With SCAN, we obtain for InPSTe2 (space group Imm2) (remark: doubtful) a density of states within about 0.2 eV of the Fermi energy of 0.294 states/eV per atom.
Calculations on ZrTlAl2 (space group P4/mmm) with PBEsol yield a density of states within about 0.2 eV of the Fermi energy of 0.537 states/eV per atom, a G_VRH of 30.61 GPa, an isotropic Young's modulus in the Voigt–Reuss–Hill (VRH) scheme of 82.70 GPa, an elastic constant C11 of 121.7 GPa, an elastic constant C12 of 104.2 GPa and an elastic constant C13 of 61.04 GPa.
Calculations on Zr3NO (space group R-3) with HSE06 yield a density of states within about 0.2 eV of the Fermi energy of 0.346 states/eV per atom.
With AM05, we obtain for Rb2CoF6 (space group Fm-3m) (uniaxial strain ∥ [001]: -1.2%) a density of states within about 0.2 eV of the Fermi energy of 0.900 states/eV per atom, a spin polarisation near the Fermi level of -100 % and a maximum local spin moment of 0.819 μB.